Calculated properties

Compound & Symmetry & System & Functional & Remark & Result \\
\hline
gas-phase dissociation CoCp(N2) → CoCp + N2 & - & - & ωB97M-V//ωB97X-D3(BJ) & not checked against measurements & bond dissociation energy at 0 K 0.87 eV \\
scission by aqueous HF$_{2}$⁻ of the Hf–N bond in a Hf(OH)$_{3}$-NHHf(OH)$_{3}$ cluster modeling the oxidized surface of hafnium nitride & - & 3 additional explicit waters, etchant concentration 1 mol/L, via initial coordination of the entering group to the metal & LC-ωPBE-D3(BJ)/SMD//B3LYP-D4 & this method missed its lab check; includes the metal's uptake of water; the metal may hold too few waters; forms with a further bridge, which can be much lower, were left out & Gibbs energy of the reactant complex relative to the separated reactants (25 °C) -153.9 kJ/mol; Gibbs energy of the first transition state relative to the separated reactants (Hf-F forms, 25 °C) -136.3 kJ/mol; Gibbs energy of the intermediate relative to the separated reactants (with the bond whole and a new group other than water on the metal, 25 °C) -203.6 kJ/mol; Gibbs energy of the second transition state relative to the separated reactants (Hf-N breaks, 25 °C) -149.3 kJ/mol; Gibbs energy of the product complex relative to the separated reactants (25 °C) -261.1 kJ/mol \\
an isolated pair of neutral Ni and Rh atoms & - & lowest electronic state found, spin-unrestricted & scalar-relativistic MP2 & unlike r2SCAN's & net number of unpaired spins (1.2 Å apart) 3; net number of unpaired spins (1.5 Å apart) 1; net number of unpaired spins (1.6 Å apart) 1 \\
bare TiN (100) substrate & - & C atom (bonded to 2 C, and to Ti of the surface; one of 2 alike) of intact adsorbed 3-hexyne, θ = 0.86 nm⁻² & r²SCAN on r²SCAN+rVV10 geometries & a bond of the surface opens & Bader charge of C (ground state) -0.58 e; Bader charge of C (with the core hole, counting its charge) -1.31 e; adsorbate's gain of Bader electrons with the core hole (which overstates the charge transfer) 0.74 \\
Ru (0001), bare & - & reaction RuCp2 → C10H9Ru* + H* (by C-H scission; RuCp2 = bis(cyclopentadienyl)ruthenium) at a full inhibitor layer of butylphosphonic acid (bound by BuPO3H2 → PC4H10O3* + ½ H2; 5.7 per nm²), less one molecule per cell,, surface cell area 1.57 nm² & r²SCAN+rVV10 & an unconfirmed saddle; the reference layer relaxed to a lower form & Bader charge of the reacting C atom at the transition state -0.29 e; Bader charge of the reacting H atom at the transition state 0.01 e \\
gaseous ZnCl(NC4H8) & - & name: chloro(pyrrolidino)zinc & ωB97M-V//ωB97X-D3(BJ) & not checked against measurements & vertical ionization energy 8.00 eV; adiabatic ionization energy 7.58 eV; adiabatic electron affinity 0.58 eV; anion vertical detachment energy 1.82 eV \\
clean MgO(100) surface with an adsorbed Sn_4 cluster & - & best structure from the search, no reaction with the substrate & PBEsol & the same calculation in r2SCAN+rVV10 missed its lab check; the program warned about an electronic state; the flat form isn't level & binding energy per atom against free atoms (positive if bound) 2.89 eV \\
β-Si$_{3}$N$_{4}$(0001) with 6.0 NH$_{2}$/nm² and 6.0 NH/nm² & - & band of the rock of NH2 bonded to Si (mixed with the Si-N stretch of NH2 bonded to Si; motion of the slab's own bonds; the higher in wavenumber of 2 such; 6 modes per cell) at the reacting site after the step N-MoF5* + NH3 → N-MoF4(NH2)* + HF (earlier: MoF6 binds at N-H and loses F as HF; one surface proton had also moved), 1.5 nm² surface cell & r²SCAN+rVV10 & such values missed their lab check in r2SCAN+rVV10; the product may have lower forms; less sure, as it couples to atoms that were held & harmonic wavenumber of the band's lowest mode 853 cm-1; harmonic wavenumber of the band's highest mode 903 cm-1 \\
B2_ad → 2 B_ad step on the Si-terminated (112) slab of tetragonal WSi$_{2}$ & - & - & harmonic transition-state theory on RPBE//rev-vdW-DF2 & the surface itself rearranges; the barrier may be too low, as DFT didn't follow the whole path & log10 of the forward rate constant in s⁻¹ (200 °C) -4.6; log10 of the forward rate constant in s⁻¹ (300 °C) -1.5; log10 of the forward rate constant in s⁻¹ (400 °C) 0.7 \\
decomposition of surface-bound COOH to surface-bound COH and oxygen adatom on Rh(111) & - & - & RPBE//rev-vdW-DF2 & - & activation barrier from the adsorbed reactant 1.72 eV \\
decomposition of MoOCl$_{2}$* into MoCl$_{2}$* and O* over the Mo/Si-terminated (110) facet of MoSi$_{2}$ in its tetragonal phase & - & - & rev-vdW-DF2 & - & Mo-O distance in the transition state (breaking bond) 2.69 Å; magnitude of the transition state's imaginary frequency (rigid slab) 72 cm-1; net Bader charge on the adsorbate in the transition state -1.93 e; zero-point correction to the forward barrier -0.03 eV \\
Al2O3 on Ge(001) & - & Al atom (bonded to 4 O at 1.69 to 1.84 Å; 1.6 Å into the amorphous Al2O3 from the interface) in a stack & PBEsol ΔSCF on HSE06 geometries & atoms' shifts narrowly missed their lab check; one small model of the interface; the frozen core made Al's shifts 12% off in test molecules & core-level Al 2p binding-energy shift (relative to the mean line inside the amorphous Al2O3) -0.61 eV; initial-state part of the Al 2p shift (relative to the mean line inside the amorphous Al2O3) -0.30 eV; final-state (screening) part of the Al 2p shift (relative to the mean line inside the amorphous Al2O3) -0.31 eV \\
gas-phase reaction SiH3Cl → SiH2Cl + H & - & - & a collision-limit estimate on r²SCAN-D4//PBE0-D3(BJ) & not checked against measurements & log10 of an upper bound on the high-pressure rate constant in s⁻¹ (200 °C) -23.0; log10 of an upper bound on the high-pressure rate constant in s⁻¹ (300 °C) -16.0; log10 of an upper bound on the high-pressure rate constant in s⁻¹ (400 °C) -11.0 \\
GaAu$_{2}$Mg & P6$_{3}$/mmc & - & r²SCAN & not checked against measurements & share of the Fermi surface area (open sheets) 96 %; share of the Fermi surface area (closed hole pockets) 3 % \\
gas-phase reaction [BCl2(NH2)]2 → 2 BCl2(NH2) & - & - & ωB97M(2)//PBE0-D3(BJ) & not checked against measurements & dissociation enthalpy at 298 K 68.4 kJ/mol \\
diamond cubic Si & Fd-3m & Au on Si's site next to interstitial F, net spin 1 μB at charge +1 and 2 μB at charge 0 & HISS & it has rearranged away from the named sites; the spin is unsure; this method missed its lab check & transition level above valence band (+1/0) 0.49 eV; transition level below conduction band (+1/0) 0.93 eV \\
amorphous SiO$_{2}$ with 4.1 OH per 100 Å² of surface & - & (cyclopentadienyl)tris(dimethylamido)hafnium adsorbed on a full inhibitor layer of (dimethylamino)trimethylsilane (bound by SiMe3(NMe2) + H* → SiC3H9* + C2H7N; 2.8 per nm²), less one molecule per cell,, surface cell area 1.45 nm² & r²SCAN+rVV10 & not checked against measurements; one patch of a glass that a learned potential made; the slab has a lower form & molecular adsorption energy (negative if bound) -0.77 eV \\
3C-SiC & F$\bar{4}$3m & substitutional gallium on the silicon site, -1 charge state, 1 × 10²⁰ defects per cm³, at 300 K within the relaxation time approximation, excluding scattering by free carriers & HSE06 (partly with r²SCAN force constants) + T-matrix and Boltzmann transport & the same calculation in r2SCAN missed its lab check on dopants that give free carriers; the defect's scattering is probably a little low; may not be converged in the phonon mesh & phonon frequency (below which 50% of the heat is carried) 2.7 THz; phonon mean free path (below which 50% of the heat is carried) 1100 nm \\
amorphous In-Ga-Zn oxide (In:Ga:Zn = 4:2:3) & - & O atom (bonded to 1 In, 1 Ga and 1 Zn; 3.32 Å from the defect) at an O vacancy holding one H (charge +1; as H on metal; the missing O was bonded to 1 In, 1 Ga and 1 Zn; nearest metals Ga at 1.8 Å, In at 2.1 Å, Zn at 2.4 Å, In at 3.2 Å and Zn at 3.3 Å) & HSE06 on r²SCAN geometries & such values missed their lab check; a learned potential made the glass & quadrupole coupling C_Q of ¹⁷O 2.55 MHz \\
hydrogenated amorphous silicon carbonitride (SiCN:H) with 39% H (modelled as Si36N22C28H54) & - & reaction Si-CH3 + H2O → Si-OH + CH4 of one molecule with one Si-CH3 bond, at one 1.87 Å bond picked as typical, with the attacked Si bonded to 2 N and 2 C, and the leaving C to 3 H and 1 Si at angles of 110°, 111° and 113° to the bond & transition-state theory on r²SCAN+rVV10 & not checked against measurements; the glass is a bond-switching model; may be several orders of magnitude too high; no tunnelling or back reaction & log10 of the rate constant in s⁻¹ (once the molecule is beside the bond, 25 °C) -28.4; log10 of the rate per bond in s⁻¹ (in equilibrium with the gas at 1 bar, 25 °C) -28.4 \\
NiAl(110) + 8.7 H/nm² (adsorbed on the bare surface) & - & removal of one surface atom as AlH3(g), 0.92 nm² supercell & r²SCAN+rVV10 & not checked against measurements; an upper bound & removal energy (at the easiest site found, with any ligands taken from the surface) 4.96 eV \\
Ag & - & vacancy-assisted diffusion of substitutional gold on silver sites, path: the lowest for long-range travel & r²SCAN & - & migration barrier 0.72 eV \\
the gas-phase dissociation AlCpCl2 → AlCpCl + Cl & - & - & r²SCAN-D4//ωB97X-D3(BJ) & not checked against measurements & bond dissociation energy at 0 K 4.75 eV \\
aqueous [Sc(HO2)(H2O)5]²⁺ & - & distorted pentagonal bipyramidal, singlet, ligand bound by 1 O and 1 OH, protonated at coordinated O; ligand, in any protonation state: peroxide & ωB97M-V/SMD//B3LYP-D4 with no outer waters & - & HOMO energy -10.592 eV; LUMO energy (may be a diffuse state) 0.354 eV; continuum solvation energy -960.2 kJ/mol; dipole moment (about the center of mass) 12.72 D \\
Nb$_{5}$Sr$_{2}$O$_{9}$ & P4/mmm & after r2SCAN structural relaxation & r²SCAN + spin-orbit coupling & - & mean Fermi velocity 5.79 ×10⁵ m/s \\
fluorinated hexagonal La2O3(0001), with 15.0 F per nm² & - & band of the La-F stretch of F bonded to three La (one mode per cell), 1.2 nm² surface cell & rev-vdW-DF2 & not checked against measurements; one of several forms of this termination; less sure, as it couples to atoms that were held & infrared intensity (per cell, field normal to the surface) 9.4 km/mol \\
polar orthorhombic (Pca21) Hf$_{0.25}$Zr$_{0.75}$O$_{2}$ with Sc on 6.25% of the cation sites and compensating vacancies on 1.56% of the O sites & - & 0 GPa, Zr$_{23}$Hf$_{7}$Sc$_{2}$O$_{63}$ quasirandom supercell, single configuration & LDA & - & mean static permittivity (at fixed strain) 23.6; static permittivity along the long axis a (at fixed strain) 20.5; static permittivity along b (at fixed strain) 25.1; static permittivity along the polar axis c (at fixed strain) 25.2 \\
aqueous conversion of [Zr(C2H5NO2)(OH)2(H2O)4]²⁺ (dodecahedral, singlet, ligand bound by 2 carboxyl O, protonated at amine N) to [Zr(C2H5NO2)(OH)2(H2O)5]²⁺ (dodecahedral, singlet, ligand bound by 1 carboxyl O, protonated at amine N) & - & balanced by liquid water; ligand, in any protonation state: glycinate & ωB97M-V/SMD//B3LYP-D4 with 12 explicit outer waters and a learned potential's vibrations & not checked against measurements; unsure by about 10 kJ/mol & standard Gibbs energy change at 25 °C 4.0 kJ/mol \\
InP & - & substitutional arsenic on the indium site, zero net charge & PBEsol (partly with r²SCAN force constants) + T-matrix and Boltzmann transport & the same calculation in r2SCAN missed its lab check; from a small supercell, whose images affect the defect strongly & threshold defect concentration (lowering the lattice thermal conductivity at 300 K by 10%) 8.5e+17 cm⁻³; threshold defect concentration (lowering the lattice thermal conductivity at 300 K by 50%) 2.1e+19 cm⁻³ \\
Al5/W(110) & - & best structure from the search, no reaction with the substrate & RPBE & the same calculation in r2SCAN+rVV10 missed its lab check & binding energy per atom against isolated adatoms (positive if bound) 0.32 eV; energy to detach one atom as an isolated adatom 0.36 eV; energy per atom relative to the bulk metal -0.73 eV; binding energy per atom against free atoms (positive if bound) 3.89 eV; energy to split into adsorbed clusters of 3 and 2 atoms 0.53 eV \\
intermediate in the aqueous oxidation of the Si-Si bond of Si(SiH3)F2-SiH3 (a cluster model of silicon) by H2O2 & - & 3 further explicit waters, etchant at 1 mol/L, multistep oxidation; at this point: adduct & B3LYP-D4/C-PCM & - & Si-Si distance (bond to the leaving group) 2.365 Å; Si-O distance (new bond) 1.849 Å; angle between the new bond and the bond to the leaving group 87 degrees \\
gaseous CF3OCHF2 & - & name: difluoromethyl trifluoromethyl ether & PBE0-D3(BJ)//ωB97X-D3(BJ) & - & vertical ionization energy 13.42 eV \\